First-principles data

crystal, symmetry, system, functional, remark, result
RhCl₂* → RhCl* + Cl* on I-precovered Al/Rh-terminated RhAl(110) (4.9 I/nm²), -, cell cross-section 1.01 nm^2, rev-vdW-DF2, this method puts whole depositions too far uphill, reaction energy (each species adsorbed separately) -0.45 eV
orthorhombic IrSi, #62, "Brᵢ migration, stable configuration: substitutional Br plus the Si it ejects, evaluated at the highest-energy saddle for three-dimensional diffusion, 4 Si and 2 Ir around Br, host Si shifted out of lattice positions", DFT (r2SCAN), -, shortest Br-Si distance 2.43 Å; shortest Br-Ir distance 2.49 Å; distance of Br from the nearest ideal Si site (a vacated one) 1.35 Å; length of Br's hop 1.96 Å
iodine transfer to the surface (SiH₂I₂* → SiH₂I* + I*) on tetragonal WSi₂(112) with Si termination and an initial I adatom density of 5.6 nm⁻², -, cell cross-section 1.24 nm^2, optB88-vdW//rev-vdW-DF2, "the same calculation in rev-vdW-DF2 missed its lab check on clean surfaces' barriers; the surface itself rearranges; the layer has a lower arrangement that the search missed; the layer rearranges into a higher form than its reference, and a lower one may exist; may include a further rebuilding of the surface", activation barrier from the adsorbed reactant 1.96 eV
dimerized Si(100)-(2×1) with one terminal Si-Cl bond per dimer atom, -, "etch step (*Si)2(*SiCl)SiCl → the surface without it + SiCl2(g) (SiCl2 leaving, with its neighbour's Cl; doped with As; As in place of a subsurface Si, two bonds from the site), supercell cross-section 1.18 nm²", HSE06-D3(BJ)//r2SCAN+rVV10, "r2SCAN+rVV10 missed its lab check on barriers; a state is metallic, and so sensitive to the k-mesh; for the first to leave a perfect terrace; for very heavy doping, and the dopant's effect is uncertain by about 0.1 eV; its electronic state is in doubt; the products lie above the transition state; the saddle covers only part of the step", "activation barrier 1.79 eV; overall barrier (largest rise from any state to a later one, desorption included) 5.12 eV"
SiHI₂_ad on the CoSi(100) facet terminated by both Co and Si and already bearing CO at a surface density of 3.4 nm⁻², -, cell cross-section 1.17 nm^2, RPBE//rev-vdW-DF2, the same calculation in rev-vdW-DF2 missed its lab check on clean surfaces, "formation energy (against HI(g), SiH4(g) and H2(g)) -2.25 eV; change in adsorption energy from the clean surface (positive if weaker) 0.23 eV"
"initially bare GaN(101̄0) after substitution of 3.0 N per nm², each by 3 F", -, 0.99 nm^2 surface supercell, r2SCAN+rVV10, from a provisional projection, mean F-Ga ICOHP (added F bonded to 1 Ga) -7.57 eV; mean F-Ga bond order ICOBI (added F bonded to 1 Ga) 0.73
rutile SnO₂(110) hydroxylated to 4.7 terminal OH and 4.7 bridging OH per nm², -, "C atom (in C2H5O; bonded to 2 H, O and C) of the adsorbed product of the step OH* + EtOH → OEt* + H2O, surface coverage 0.78 nm⁻²", r2SCAN ΔSCF on r2SCAN+rVV10 geometries, "its lab check passed, but had no case like this; the product may have lower forms", "core-level C 1s binding energy (from the vacuum level of the adsorbate-free surface, calibrated to one measured line) 291.00 eV"
bare Al(111), -, "F atom (bonded to 2 Al of the surface; one of 2 alike) of the adsorbed product of the step WF5* → WF4* + F* (earlier: WF6 dissociates at its bond to F), coverage 0.91 per nm²", r2SCAN+rVV10, not fully relaxed in its magnetic state; may be in another magnetic state; the product may have lower forms, shortest bond length F-Al (to the surface) 1.82 Å; longest bond length F-Al (to the surface) 1.91 Å; height above the adsorbate-free surface's top heavy atom 1.8 Å
monoclinic HfO2, P21/c, "Li on Hf's site, charge -3", PBEsol (partly with r2SCAN force constants) + T-matrix, "not checked against measurements; the defect's scattering is probably a little low; a charged defect's resonance can depend on the cell's size; the host's anharmonic force constants fit less well than usual; rough, as an atom is too loosely held to be harmonic", "lowest resonant phonon-scattering frequency (sharp or broad, from the scattering phase shifts) 4.4 THz"
amorphous In-Ga-Zn-O (In:Ga:Zn = 3:2:1), -, "O atom (bonded to 2 In and 1 Ga; 3.44 Å from the defect) at an O vacancy holding one H (charge +1; as H on metal; the missing O was bonded to 2 In, 1 Ga and 1 Zn; nearest metals In at 2.0 Å, In at 2.1 Å, Ga at 2.7 Å, Zn at 2.9 Å and Zn at 3.0 Å)", LAK on r2SCAN geometries, such values missed their lab check; a learned potential made the glass, quadrupole coupling C_Q of ¹⁷O 3.65 MHz
abstraction reaction ScBr₃ + GeH₃ → ScBr₂ + GeH₃Br in the gas phase, -, -, CCSD(T)//ωB97X-D3(BJ), the same calculation in ωB97M-V missed its lab check on transition metals' reaction enthalpies, reaction enthalpy at 298 K 95.3 kJ/mol
monoclinic Ga₂O₃, -, "Pb_Ga defect, 6-coordinate Ga site, mean Ga–O bond length 2.00 Å, spin-only moments 0 μB (charge +1) and 1 μB (charge 0)", DD-r2SCAN, "one charge is never the lowest (negative U); the host also self-traps holes; such barriers missed their lab check, and real ones can be far lower", classical capture barrier from the configuration-coordinate curves (hole capture at charge 0) 1.71 eV
low-density a-InGaZnO₄ model with ρ = 4.75 g·cm⁻³, -, "O atom (neighbours Zn at 1.84 Å (which has 3 O), Zn at 1.85 Å (4 O), Zn at 1.96 Å (4 O)), quenched structure 6, no defects, broadening of 1 eV, energy axis shifted so the ZnO peak matches experiment", r2SCAN with half a core hole, such values missed their lab check; a learned potential made the glass, onset of the O K-edge absorption (where the cross-section reaches 0.25 Mb) 531.58 eV; centroid of the O K-edge absorption (over 528 to 548 eV) 538.90 eV; peak energy of the O K-edge absorption (1st of 2 peaks) 535.4 eV; peak energy of the O K-edge absorption (2nd of 2 peaks) 539.1 eV
elementary step Co(CH₂CHCH₂)(CO)₃* → Co(CH₂CHCH)(CO)₃* + H* on CoSi₂(111) (Si termination) with CH₃ pre-adsorbed at 5.4 per nm², -, cell cross-section 1.49 nm^2, rev-vdW-DF2, this method missed its lab check on clean surfaces' barriers; the surface itself rearranges, activation barrier from the adsorbed reactant 1.38 eV
ZrSiO4, I41/amd, "P on Si's site, net spin 0 μB at charge +1 and 1 μB at charge 0", DFT (r2SCAN), one charge is never the lowest (negative U); from an extrapolated curve; such values missed their lab check, "relaxation energy (charge 0, from the geometry of charge +1) 0.34 eV; Huang Rhys factor (charge 0, from the geometry of charge +1) 4.1"
orthorhombic Si₂CN₄, #41, "Se_N defect, site 8b, first coordination shell 1 × C, average site–C distance 1.21 Å", G0W0@r2SCAN + r2SCAN relaxation energies, the host's gap may be too narrow; not converged with the cell's size; not checked against measurements, transition level above valence band (+1/0) 3.14 eV; transition level above valence band (0/-1) 4.32 eV